Calculated properties

monoclinic ZrO<sub>2</sub> (space group P2<sub>1</sub>/c), Sc-on-Zr substitution (Sc<sub>Zr</sub>), net magnetization 1 μB (q = 0), 0 μB (q = -1)
functional: HISS
remark: the same atoms are lower as another defect
mass-weighted displacement ΔQ between charge states 0 and -1: 2.60 amu^½ Å
peak atomic displacement for the 0/-1 charge-state pair: 0.18 Å

GaP (space group F-43m), P primary knock-on atom (PKA), struck atom bonded to 4 Ga, 20.6 eV transferred, single event, 144 atoms per cell, 0 K, initial momentum along [-0.2 -1 -0.57], 29° off the direction to a bonded atom, Ga lying 2.1 Å downrange at a lateral offset of 1.1 Å
functional: r2SCAN molecular dynamics
remark: may be off, as a trajectory didn't conserve energy well
recoil atom kinetic energy after 38.06 fs: 4.08 eV
recoil atom kinetic energy after 58.69 fs: 0.54 eV
recoil atom kinetic energy after 85.79 fs: 0.70 eV
recoil atom kinetic energy after 130.67 fs: 0.05 eV
recoil atom kinetic energy after 192.72 fs: 0.52 eV
recoil atom kinetic energy after 289.4 fs: 0.51 eV

β-Si3N4(0001) with 6.0 OH and 6.0 NH per nm², after adsorbing 5.3 HF per nm², 1.50 nm² cell
functional: r2SCAN+rVV10
remark: a rebuilt layer, which a real surface needn't reach; the starting surface has a lower form
mean Bader charge of lifted surface Si bonded to 2 F from the added atoms, before modification: 3.25 e
average Bader charge after modification on lifted surface Si bonded to 2 added F: 3.35 e
mean d(Si–N) of intact back bonds before modification (lifted surface Si bearing 2 added F): 1.716 Å
avg. Si–N backbond length, post-modification (intact bonds only, raised surface Si with 2 added F attached): 1.680 Å

ZnEt2 adsorbed on chlorinated α-Al2O3(0001), with 5.1 terminal Cl and 5.1 bridging OH per nm², molecularly adsorbed at 0.73 per nm²
functional: r2SCAN+rVV10
deformation energy of the surface: 0.00 eV
E<sub>def</sub>(adsorbate): 0.00 eV
interaction energy of the strained adsorbate and surface in the distortion/interaction analysis: -0.34 eV
ΔE<sub>c</sub>,nl on adsorption (nonlocal dispersion term): -0.25 eV

HfO2 (space group Pca21), Ti on Hf's site next to interstitial H, charge +2, spin 1/2, about C1 symmetry
functional: PBEsol on HSE06 geometries
remark: the electron may be partly the host's own
spin population summed over all H atoms: 0.00 electrons
spin population summed over all Hf atoms: -0.01 electrons
spin population summed over all O atoms: 1.04 electrons
spin population summed over all Ti atoms: -0.03 electrons

diamond (C), Mg–O defect pair (Mg<sub>C</sub>–O<sub>C</sub>), charge 0, spin 1, about Cs symmetry, nucleus: C with 3 C at 1.49 to 1.50 Å and 1 Mg at 2.43 Å, with the most spin
functional: HSE
remark: the ground state is unsure
A<sub>iso</sub>(¹³C): 72.6 MHz
axial component b of the carbon-13 hyperfine tensor (A∥ = a + 2b): 38.6 MHz
spin-up minus spin-down electron count in the atom's Voronoi cell: 0.658 electrons
PAW-sphere s spin population of the atom: 0.034 electrons
atomic p spin population ρ<sub>p</sub> (PAW sphere): 0.420 electrons

HfN (space group Fm-3m), Cr-on-Hf substitution (Cr<sub>Hf</sub>), rich limits from the elemental reference phases or the onset of spontaneous vacancy formation, neglecting secondary compound phases
functional: RPBE on r2SCAN geometries
remark: not checked against measurements
Cr impurity formation energy in the Hf-rich limit, referenced to bulk Cr: 2.36 eV
Cr impurity formation energy in the N-rich limit, referenced to bulk Cr: 1.59 eV

HfSiO4 (space group I41/amd), P on Si's site next to a vacancy of Si, charge 0, spin 1/2, about C1 symmetry, nucleus: O with 1 O at 1.31 Å and 2 Hf at 2.18 to 2.29 Å, 1.31 Å from the atom with the most spin
functional: HSE
¹⁷O A-tensor eigenvalue of smallest magnitude: 19.5 MHz
oxygen-17 hyperfine interaction tensor eigenvalue with the middle absolute value: 23.6 MHz
¹⁷O principal hyperfine coupling constant (largest in magnitude): -122 MHz
core-polarization contribution to the ¹⁷O isotropic hyperfine coupling constant: 38.0 MHz

amorphous InGaZnO_x (In/Ga/Zn molar ratio 5/1/6), O atom (bonded to 2 In and 1 Zn at 1.94 to 2.22 Å), quenched sample no. 7, free of defects
functional: HSE06 on r2SCAN geometries
remark: such values missed their lab check; a learned potential made the glass; the sign means little, as η is near 1
C_Q(¹⁷O): -2.69 MHz

Ru (space group Fm-3m), isotropic in-plane tensile strain, (100) orientation, out-of-plane lattice spacing optimized
functional: r²SCAN
remark: not checked against measurements; run without spin, though a magnetic state lies lower at the highest stress; approximate; only a few wavevectors were tested
critical true stress σ<sub>c</sub> (phonon instability occurs first): 22.9 GPa
nominal biaxial strain at the first lattice instability: 5.3 %

aqueous silicon–hydrogen bond oxidation in the SiH(SiH<sub>3</sub>)(OH)–H cluster model of Si with H<sub>2</sub>O<sub>2</sub> as the oxidizer, multistep oxidation in 1 M etchant with 3 extra explicit solvent waters
functional: LC-ωPBE-D3(BJ)/SMD//B3LYP-D4
remark: this method missed its lab check; in ωB97M-V/SMD it lies below a neighboring minimum, so is no barrier from that side
activation free energy ΔG‡ from the isolated reactants to TS1 at 25 °C (H transfer with formation of the Si-O bond): 73.4 kJ mol⁻¹

Ru atom occupying an Ta site in amorphous Ta<sub>50</sub>N<sub>32</sub>O<sub>18</sub>, arithmetic mean over sites
functional: PBEsol on r2SCAN geometries
remark: not checked against measurements; a learned potential made the glass; the electronic state varies in some hops; some hops differ from the host atom's; sites were chosen for an easy hop of the host's atom
ΔQ relative to Ta self-diffusion (ΔE<sub>m</sub> − E<sub>b</sub>, vacancy mechanism, E<sub>b</sub> > 0 for attraction): 0.87 eV

gaseous W(CO)4(thf)⁺, doublet, cation of: tetracarbonyl(tetrahydrofuran)tungsten
functional: ωB97X-D3(BJ)
zero-point energy correction: 4.166 eV

TiSi<sub>2</sub>O<sub>6</sub> in the amorphous state, one CH4 molecule, at one cell's bottleneck, in a ring of 3 Ti, 4 Si and 7 O atoms, centred 2.17 Å from the nearest atom of the undisturbed glass, closest contact H to O 2.09 Å
functional: rev-vdW-DF2 on r2SCAN+rVV10 geometries
remark: not checked against measurements; a learned potential made the glass
permeation activation energy E<sub>P</sub> (maximum along the most favorable pathway through the glass, measured from the free gas): 2.03 eV

clean (10-10)-oriented GaN with a lone silicon atom in the closest of the like top-layer sites not bonded to the reaction site, reaction NH3(g) → NH2* + H* (dissociative adsorption; NH2 goes to the Ga atom and H to the N atom) at two bonded surface atoms (bare Ga and bare N), 1.32 nm² simulation cell
functional: RPBE//r2SCAN+rVV10
remark: r2SCAN+rVV10 missed its lab check on barriers; the adsorbed state is at another site
E<sub>a</sub> from the adsorbed state: 1.05 eV

N<sub>2</sub>H<sub>4</sub> adsorbed on Mo(110) with a precoverage of 1.8 CH<sub>2</sub>CHCHCH<sub>2</sub> nm⁻², periodic surface cell of 1.12 square nanometres
functional: rev-vdW-DF2
remark: the layer has a lower arrangement that the search missed
net adsorbate charge (Bader partitioning of the electron density): -0.01 e
adsorption-induced work function change: -0.74 eV
maximum harmonic vibrational wavenumber of the adsorbate: 3329 cm-1

bare TiN(100) modified by 3:1 Cl-for-N replacement (2.8/nm²), recoil ejection of TiCl2 from the surface, 11.29 eV recoil along the outward surface normal applied to TiCl<sub>2</sub> as a unit, bridging ligands included, 3 Ti-N and 5 Cl-Ti surface bonds, Ti 2.69 Å beneath the topmost atom, 0.71 nm² supercell, T = 0 K, single MD trajectory
functional: r2SCAN molecular dynamics
F<sub>restoring</sub> on TiCl<sub>2</sub> at t = 376.16 fs: 0.04 eV/Å

reactant complex of the gas-phase protolysis Ni(dmap)2 + CH3OH → Ni(CH3O)(dmap) + Hdmap, singlet; Hdmap: 1-dimethylamino-2-propanol, dmap: 1-dimethylamino-2-propoxide
functional: PW6B95-D3(BJ)//ωB97X-D3(BJ)
remark: not checked against measurements
H − H(separated reactants) at 298 K: -42.6 kJ mol⁻¹

AlN in the amorphous state, reaction Al-N + H2S → Al-SH + H-N of one molecule with one Al-N bond, at one 1.84 Å bond picked for a low transition state, with the attacked Al bonded to 4 N, and the leaving N to 4 Al at angles of 87°, 119° and 125° to the bond, in the product
functional: r2SCAN+rVV10
remark: a learned potential made the glass; other bonds change too; the attacked bond doesn't fully break
distance between the attacked Al and the leaving N: 1.87 Å
distance from the molecule-derived S to the attacked Al site: 2.28 Å
separation of the migrating hydrogen from the molecule-derived sulfur: 2.87 Å
N(leaving)–H(transferred) distance: 1.03 Å

short-circuited TiN(111)/Pca2_1-Hf<sub>0.5</sub>Zr<sub>0.5</sub>O<sub>2</sub>(001)/TiN(111) heterostructure with each electrode terminated by its N plane, t = 8 cation layers, ordered alloy, B1 TiN strain-matched to the film, abrupt monodomain model, P = 0 for cubic fluorite, 1/2 excess H per outermost cation at the top interface, P pointing from bottom to top
functional: LDA on r2SCAN+rVV10 geometries
remark: not checked against measurements; an electrode reconstructed
out-of-plane E-field in the film (negative if depolarizing): 7.0 MV/cm

PH<sub>3</sub> adsorbate on a clean GaSb(110) substrate, molecularly adsorbed at 0.63 per nm²
functional: r2SCAN+rVV10
remark: this method missed its lab check
adsorption energy, defined as E(adsorbate/surface) − E(surface) − E(free adsorbate): -0.80 eV

uncovered (111) face of aluminum, N atom (bonded to 2 C and Hf; one of 2 alike) of intact adsorbed Hf(NEtMe)4, adsorption density 0.69 nm⁻²
functional: r2SCAN on r2SCAN+rVV10 geometries
remark: the hole is probably overscreened in this small cell
net Bader charge of the core-ionized nitrogen atom, core-hole charge included: -1.19 e
adsorbate Bader electron gain in the core-hole state (overstates charge transfer): 0.65

5-atom rhenium cluster on the (0001) surface of cobalt, lowest-energy 3D or upright configuration
functional: RPBE
minimum Re-Re interatomic distance in the cluster: 2.48 Å
d<sub>min</sub>(Co_surf): 2.40 Å
net atomic charge summed over the cluster, Bader method: 0.23 e
cluster net spin magnetic moment from Hirshfeld analysis: 1.6 μ_B
metal–support adhesion energy of the whole cluster, with the free cluster held in its adsorbed shape (positive if bound): 11.12 eV

missing W atom near the interface between an amorphous HfO<sub>2</sub> overlayer and monolayer WS<sub>2</sub>, 3.1 Å into the monolayer WS2 from interface 2, at a site bonded to 6 S, Fermi level at the VBM of monolayer WS2, against bcc W
functional: HISS
remark: one site in one model; not converged with the cell's size; a broken-symmetry spin state; a hybrid's energy for a metal is a doubtful reference; not checked against measurements
ΔE<sub>f</sub>, charge state +4: 6.25 eV

H at the coincidence interface of Cu(111) with two sheets of 2H-MoS2, Γ = 1/1.04 atoms/nm², 19:12 interface supercell, twisted by 6.6°, MoS<sub>2</sub> lattice strained -0.2% and -0.2%
functional: r2SCAN+rVV10
remark: not checked against measurements; an idealized interface, with no sites tried inside the MoS2
E<sub>FS</sub>^seg, bulk Cu interstitial site to Cu fracture surface (negative if bound): -0.77 eV

Ge on Si's site near the interface of SiO2 on Si0.75Ge0.25(001) strained to Si, 3.3 Å into the amorphous SiO2 from interface 2, at a site bonded to 4 O
functional: r²SCAN
remark: one site in one model; shallow levels aren't counted
charge state with the lowest formation energy at every Fermi level in the Si<sub>0.75</sub>Ge<sub>0.25</sub> gap: 0.00 e

wurtzite GaN (space group P63mc), Fe on Ga's site next to O on N's site, charge +1, spin 5/2, about Cs symmetry, nucleus: Ga with 4 N at 1.94 to 1.96 Å, 3.18 Å from the atom with the most spin, mean of 2 alike
functional: DD-PBE0 on HSE06 geometries
remark: the isotropic part lacks core polarization
⁶⁹Ga isotropic hyperfine coupling: 7.10 MHz
⁶⁹Ga anisotropic hyperfine parameter b (A∥ = a + 2b): 1.25 MHz

a free-standing (001) film of 8 cation layers cut from polar orthorhombic (Pca21) Hf0.5Zr0.5O2, polar axis c, Hf and Zr in alternate planes, in-plane lattice relaxed, with areas as cut, bare, faces named by its polarization as cut
functional: r2SCAN+rVV10
remark: not checked against measurements; the film left that phase as it relaxed, and what it became depends on the search
algebraically smaller principal in-plane strain from the bulk lattice, tensile positive: -3.23 %
higher principal in-plane strain relative to the bulk lattice, positive if tensile: 2.08 %
energy drop when the in-plane lattice is relaxed: 30.8 meV per cation

gas-phase dissociation Co(CO)2(NO)(NH3)⁻ (in loosely held pieces) → Co(CO)2(NH3) + NO⁻
functional: ωB97M-V//ωB97X-D3(BJ)
remark: not checked against measurements; unsure, as CCSD(T) disagrees; spin-contaminated
ΔE of dissociation at 0 K: 2.52 eV

Mg,W:HfO<sub>2</sub>, orthorhombic Pbcn, 6.25% Mg + 6.25% W on cation sites, zero external stress, random alloy modelled by one Hf<sub>28</sub>Mg<sub>2</sub>W<sub>2</sub>O<sub>64</sub> SQS
functional: GGA-PBEsol
remark: not checked against measurements
min(a<sub>pc</sub>, b<sub>pc</sub>, c<sub>pc</sub>): 4.879 Å
intermediate edge length of the pseudocubic cell: 5.187 Å
largest pseudocubic lattice parameter: 5.710 Å

CdI2-type HfS<sub>2</sub>, vanadium-on-Hf substitution
functional: r2SCAN+rVV10 with HSE06 band edges
remark: this method missed its lab check on levels
zero-phonon line (ZPL) for electron capture at q = 0: 1.21 eV
structural relaxation energy after a defect of charge 0 captures an electron: 0.43 eV
average phonon energy for electron capture in charge state 0: 33 meV
lower bound on the HR factor for electron capture at charge 0: 12.8
classical CC-diagram barrier to nonradiative electron trapping by a defect of charge 0: 0.36 eV
PL band width W(300 K) for electron capture by the 0 state: 0.37 eV

wurtzite ZnO co-doped with Na (16.7% of cation sites) and Y (16.7% of cation sites), zero external stress, random alloy modelled by one Zn<sub>32</sub>Na<sub>8</sub>Y<sub>8</sub>O<sub>48</sub> SQS
functional: r2SCAN+rVV10
mean atomic charge of Zn from Bader analysis: 1.26 e
mean atomic charge of Na from Bader analysis: 0.85 e
mean atomic charge of Y from Bader analysis: 2.16 e
mean atomic charge of O from Bader analysis: -1.35 e